Calculated properties

Calculations on FeCr3Na4O8 (C2, #5) with DFT (r2SCAN) yield a largest single-site spin moment (m_max) of 4.110 μB. With PBE+U, we obtain for Cu2V3TaO8 (R-3m) a largest single-site spin moment (m_max) of 1.900 μB. Calculations on cubic VSrO3 (Pm-3m, #221) (spins ferromagnetic) with DFT (PBEsol) (remark: doubtful) yield a largest single-site spin moment (m_max) of 0.239 μB. Calculations on VCoKO4 (Pnma, #62) with PBE+U yield a largest single-site spin moment (m_max) of 2.680 μB.